Simulation summary

At the r2SCAN on HSE06 geometries level, Li on Al's site next to O on N's site in wurtzite AlN (P63mc) (charge 0, spin 1/2, about Cs symmetry, nucleus: O with 3 Al at 1.86 to 1.88 Å and 1 Li at 2.03 Å, part of the defect, 3.42 Å from the atom with the most spin) shows an e²qQ/h for ¹⁷O of 2.44 MHz and a spin density integrated over the atom's Voronoi cell of 0.002 electrons.

At the r2SCAN on HSE06 geometries level, a substitutional Pd impurity at the Ga site in β-Ga₂O₃ (charge 0, spin 1/2, on the Ga site with 6 O at a mean 2.00 Å, about C1 symmetry, nucleus: O with 2 Ga at 1.83 to 1.84 Å and 1 Pd at 2.00 Å, 2.0 Å from the atom with the most spin) shows an e²qQ/h for ¹⁷O of 8.09 MHz and a spin density integrated over the atom's Voronoi cell of 0.004 electrons.

At the r2SCAN on HSE06 geometries level, a Mg–S defect pair (Mg(Si)–S(O)) in quartz (SiO₂) (P3₂21) (charge +1, spin 1/2, about C1 symmetry, nucleus: O with 2 Si at 1.62 Å, 2.95 Å from the atom with the most spin) (remark: this charge is never the stable one) shows an e²qQ/h for ¹⁷O of -5.24 MHz and a spin density integrated over the atom's Voronoi cell of 0.022 electrons.

According to r2SCAN on HSE06 geometries, a Li–vacancy defect pair (Li(Mg)–Vac(Mg)) in MgO (Fm-3m) (charge 0, spin 1/2, about C2v symmetry, nucleus: O with 1 O at 1.33 Å, 1 Li at 2.07 Å and 2 Mg at 2.32 Å, with the most spin, mean of 2 alike) (remark: the sign means little, as η is near 1) has an e²qQ/h for ¹⁷O of 15.0 MHz.

According to r2SCAN on HSE06 geometries, an Al–Al defect pair (Al(Hf)–Al(Hf)) in ferroelectric orthorhombic HfO₂ (charge -1, spin 1/2, about C1 symmetry, nucleus: O with 1 Al at 2.03 Å, 2 Hf at 2.05 to 2.16 Å and 1 O at 2.23 Å, 2.23 Å from the atom with the most spin) (remark: this charge is never the stable one; the electron may be partly the host's own) has an e²qQ/h for ¹⁷O of -2.91 MHz and a spin density integrated over the atom's Voronoi cell of 0.252 electrons.

According to r2SCAN on HSE06 geometries, a N–P defect pair (N(O)–P(Si)) in zircon-type HfSiO₄ (charge +1, spin 1/2, about Cs symmetry, nucleus: O with 1 P at 1.54 Å and 2 Hf at 2.18 to 2.42 Å, 2.42 Å from the atom with the most spin) has an e²qQ/h for ¹⁷O of -5.21 MHz and a spin density integrated over the atom's Voronoi cell of 0.021 electrons.

At the r2SCAN on HSE06 geometries level, F on O's site next to Y on Hf's site in HfZrO4 (Pc) (polar orthorhombic phase, Hf and Zr in alternate (001) planes, charge -1, spin 1/2, on the O site with 1 Hf and 2 Zr at a mean 2.11 Å, about C1 symmetry, nucleus: O with 2 Zr at 2.03 to 2.22 Å, 1 Hf at 2.11 Å and 1 Y at 3.00 Å, 2.22 Å from the atom with the most spin) (remark: this charge is never the stable one) shows an e²qQ/h for ¹⁷O of 1.30 MHz and a spin density integrated over the atom's Voronoi cell of 0.055 electrons.

At the r2SCAN on HSE06 geometries level, a Si–vacancy defect pair (Si(Y)–Vac(Y)) in cubic Y₂O₃ (charge -1, spin 1/2, on the Y site with 6 O at a mean 2.28 Å and the Y site with 6 O at a mean 2.28 Å, about C1 symmetry, nucleus: O with 2 Y at 2.19 to 2.21 Å, with the most spin) (remark: this charge is never the stable one) shows an e²qQ/h for ¹⁷O of -15.2 MHz and a spin density integrated over the atom's Voronoi cell of 0.853 electrons.

According to r2SCAN on HSE06 geometries, interstitial Ir in α-Al2O3 (R-3c) (charge 0, spin 1/2, about C1 symmetry, nucleus: O with 3 Al at 1.81 to 1.98 Å and 1 Ir at 2.05 Å, 2.05 Å from the atom with the most spin) (remark: this charge is never the stable one) has an e²qQ/h for ¹⁷O of 2.68 MHz and a spin density integrated over the atom's Voronoi cell of 0.065 electrons.

According to DD-PBE0 on HSE06 geometries, F on O's site next to a vacancy of O in ZrSiO4 (I41/amd) (charge 0, spin 1/2, about Cs symmetry, nucleus: O with 1 Si at 1.63 Å and 2 Zr at 2.14 to 2.26 Å, 3.05 Å from the atom with the most spin, mean of 2 alike) (remark: this charge is never the stable one; the sign means little, as η is near 1) has an e²qQ/h for ¹⁷O of -2.82 MHz.

At the HSE06 level, a substitutional Pd impurity at the Sn site in rutile SnO₂ (P4₂/mnm) (charge +1, spin 1/2, about C2v symmetry, nucleus: O with 1 Pd at 1.95 Å and 2 Sn at 2.10 Å, 3.9 Å from the atom with the most spin) (remark: the sign means little, as η is near 1) shows an e²qQ/h for ¹⁷O of 8.14 MHz and a nuclear quadrupole coupling asymmetry η of 0.96.

According to r2SCAN on HSE06 geometries, Mg on Zn's site next to W on In's site in InGaZnO4 (P2/m) (Ga and Zn ordered in rows, charge +2, spin 1/2, on the In site with 6 O at a mean 2.19 Å, about C1 symmetry, nucleus: O with 1 W at 2.01 Å, 1 Zn at 2.06 Å and 2 In at 2.22 to 2.24 Å, 2.01 Å from the atom with the most spin, the lower in isotropic coupling's size of 2 such) (remark: sensitive to the k-mesh) has an e²qQ/h for ¹⁷O of -0.84 MHz and a spin density integrated over the atom's Voronoi cell of 0.041 electrons.

According to r2SCAN on HSE06 geometries, a substitutional Pd impurity at the Ge site in rutile GeO₂ (P4₂/mnm) (charge -1, spin 1/2, about C2h symmetry, nucleus: O with 2 Ge at 1.84 to 1.86 Å and 1 Pd at 1.99 Å, 1.99 Å from the atom with the most spin, mean of 2 alike) has an e²qQ/h for ¹⁷O of 8.66 MHz and a spin density integrated over the atom's Voronoi cell of 0.027 electrons.

At the r2SCAN on HSE06 geometries level, a substitutional Ga impurity at the Zr site in monoclinic ZrO₂ (charge +1, spin 1, about C1 symmetry, nucleus: O with 3 Zr at 2.03 to 2.18 Å, 2.89 Å from the atom with the most spin) (remark: a lower, rearranged state exists) shows an e²qQ/h for ¹⁷O of -1.06 MHz and a spin density integrated over the atom's Voronoi cell of 0.035 electrons.

At the DD-PBE0 on HSE06 geometries level, an O vacancy defect in rutile TiO₂ (charge 0, spin 1, about C1 symmetry, nucleus: O with 3 Ti at 1.88 to 1.98 Å, 8.35 Å from the atom with the most spin) (remark: the sign means little, as η is near 1) shows an e²qQ/h for ¹⁷O of 1.08 MHz.

According to HSE06, an O–Si defect pair (O(As)–Si(Ga)) in ZB GaAs (charge -1, spin 1/2, about Cs symmetry, nucleus: O with 1 Si at 1.60 Å and 1 Ga at 1.95 Å, part of the defect, 2.95 Å from the atom with the most spin) (remark: this charge is never the stable one) has an e²qQ/h for ¹⁷O of -6.32 MHz, a nuclear quadrupole coupling asymmetry η of 0.20, a spin density integrated over the atom's Voronoi cell of 0.028 electrons and an atomic p spin population ρp (PAW sphere) of 0.012 electrons.